Calculated properties

LDA predicts that the (101) facet of NaTlO2 in I41/amd (t_film = 12.8 Å) (remark: doubtful: it includes the strain energy of another functional's geometry) has an E_surf of 0.6 J/m^2.
PBEsol predicts that the (10-10) facet of RhCu5 in R32 (t_film = 6.4 Å) has an E_surf of 2.1 J/m^2.
Stillinger-Weber (force field) predicts that the (10-10) surface of Cd2ZnSe3 in P31m (6.3 Å film) has an E_surf of 0.8 J/m^2.
r²SCAN gives the (010) surface of Si2GeN4 in P21/m (7.4 Å film) an E_surf of 2.7 J/m^2.
HSE06 gives the (10-10) facet of AuCu2Sn3 in P-3m1 (t_film = 3.6 Å) (remark: doubtful: it includes the strain energy of another functional's geometry) an E_surf of 0.6 J/m^2.
r²SCAN gives the (110) facet of MgInSnBi in P4mm (t_film = 14.6 Å) an E_surf of 0.4 J/m^2.
PBEsol predicts that the (111) facet of L12 Ag3In (t_film = 4.8 Å) has an E_surf of 0.8 J/m^2.
HSE06 predicts that the (010) facet of VNiGe in P21/m (t_film = 8.1 Å) (remark: doubtful: it includes the strain energy of another functional's geometry) has an E_surf of 2.2 J/m^2.
r²SCAN gives the (100) facet of Ti3AuAl2 in Cmmm (t_film = 3.9 Å) an E_surf of 1.9 J/m^2.
WC gives the (110) facet of Cs2Ni3Te4 in Fmmm (t_film = 8.5 Å) (remark: doubtful: it includes the strain energy of another functional's geometry) an E_surf of 0.6 J/m^2.
r2SCAN+D3(BJ) predicts that the (010) facet of KGeF2Cl in P21/m (t_film = 8.8 Å) has an E_surf of 0.2 J/m^2.
r²SCAN predicts that the (100) facet of Cd2ZnSeTe2 in I-4m2 (t_film = 11.0 Å) has an E_surf of 0.3 J/m^2.
vdW-DF-cx predicts that the (001) facet of RhNbO4 in P2/c (t_film = 10.2 Å) (remark: doubtful: it includes the strain energy of another functional's geometry) has an E_surf of 1.8 J/m^2.
HSE06 gives the (101) facet of Ta4CoSi in P4/mcc (t_film = 5.8 Å) (remark: doubtful: it includes the strain energy of another functional's geometry) an E_surf of 3.0 J/m^2.
SG4 gives the (10-10) facet of ordered K2.5Li0.5Sb in R-3m (t_film = 8.6 Å) (remark: doubtful: it includes the strain energy of another functional's geometry) an E_surf of 0.3 J/m^2.
HSE06 predicts that the (110) facet of Ti2NbIn in Fm-3m (t_film = 9.2 Å) (remark: doubtful: it includes the strain energy of another functional's geometry) has an E_surf of 1.8 J/m^2.
BEEF-vdW gives the (10-10) facet of Ba6Pt2Au in P-31m (t_film = 20.5 Å) (remark: doubtful: it includes the strain energy of another functional's geometry) an E_surf of 0.5 J/m^2.
HSE06 predicts that the (100) facet of Cs2AgBiCl6 in I4/m (t_film = 3.8 Å) (remark: doubtful: it includes the strain energy of another functional's geometry) has an E_surf of 0.3 J/m^2.
PET-OMAD-S (machine-learned potential) gives the (10-10) facet of La2Ir in P-3m1 (t_film = 10.9 Å) an E_surf of 0.9 J/m^2.
PBEsol gives the (001) facet of CmAs in Fm-3m (t_film = 11.6 Å) an E_surf of 0.8 J/m^2.
LDA predicts that the (11-20) facet of CaZnOS in P63mc (t_film = 9.3 Å) (remark: doubtful: it includes the strain energy of another functional's geometry) has an E_surf of 0.9 J/m^2.
HSE06 predicts that the (11-20) facet of KNaGe2As2 in P3m1 (t_film = 3.8 Å) has an E_surf of 0.4 J/m^2.
SevenNet-l3i5 (machine-learned potential) gives the (010) facet of LaBiO2Se in P21/m (t_film = 8.1 Å) an E_surf of 0.5 J/m^2.
r²SCAN gives the (100) facet of MgCd2Hg2Se5 in I-4m2 (t_film = 6.5 Å) an E_surf of 0.3 J/m^2.
PBEsol predicts that the (010) surface of La4N2O3 in C2/m (7.3 Å film) has an E_surf of 1.0 J/m^2.
r2SCAN+SOC predicts that the (10-10) facet of Hf6VAs2 in P-62m (t_film = 12.7 Å) (remark: doubtful: it includes the strain energy of another functional's geometry) has an E_surf of 1.5 J/m^2.
HISS gives the (11-20) facet of AgCuAl4 in P3m1 (t_film = 7.1 Å) (remark: doubtful: it includes the strain energy of another functional's geometry) an E_surf of 1.1 J/m^2.
LDA gives the (11-20) facet of MgSc4PdCu2 in R-3m (t_film = 11.7 Å) (remark: doubtful: it includes the strain energy of another functional's geometry) an E_surf of 1.5 J/m^2.
AM05 predicts that the (110) facet of Y2Sc3 in I4/mmm (t_film = 9.5 Å) (remark: doubtful: it includes the strain energy of another functional's geometry) has an E_surf of 1.2 J/m^2.
BEEF-vdW gives the (10-10) facet of SrNiCu2Ga4 in R-3m (t_film = 3.6 Å) (remark: doubtful: it includes the strain energy of another functional's geometry) an E_surf of 0.9 J/m^2.
r²SCAN gives the (10-11) facet of Fe3SnGe in R-3m (t_film = 12.7 Å) (remark: doubtful) an E_surf of 1.2 J/m^2.
LDA gives the (110) surface of ScTi4Ir5 in P4/mmm (8.3 Å film) (remark: doubtful: it includes the strain energy of another functional's geometry) an E_surf of 2.8 J/m^2.